compound; symmetry; case; functional; remark; result; experiment
SnBi₂Te₄; R-3m; -; SCAN+rVV10; -; ΔHf -0.17 eV atom⁻¹; formation enthalpy -170.5 kJ/mol (298 K, EMF)
MnRh₂Al₃; P4/mmm; -1.5% biaxial strain in the (001) plane; LDA; -; "N(E) within ~0.2 eV of EF 0.502 states/eV per atom; spin polarisation near the Fermi level -64.69 %; maximum site-projected spin moment 1.473 Bohr magnetons; strain energy 6.579 meV atom⁻¹; half-trace of the in-plane stress tensor (compression negative) -5.425 GPa"; -
Zr2AgCu; P4mm; -; HSE06; -; volume 18.8 A^3/atom; -
Nb₂Mo₂CN₃; P3m1; -; r²SCAN; -; calculated Eg 0.00 eV; -
BaPdO₃; P6₃/mmc; -; r2SCAN+rVV10; -; ΔHf -1.70 eV atom⁻¹; -
YScS₃; C2/m; -; rVV10; doubtful; electron effective mass 0.72 mₑ; -
ordered Pt₃Si₀.₅Ge₀.₅; I-42m; -; LDA; -; N(E) within ~0.2 eV of EF 0.272 states/eV per atom; -
ordered CdSe₀.₆Te₀.₄; Imm2; -1.6% biaxial strain in the (010) plane; PET-OMAD-S+D3(BJ) (machine-learned potential); -; "strain energy 3.318 meV atom⁻¹; half-trace of the in-plane stress tensor (compression negative) -1.123 GPa"; -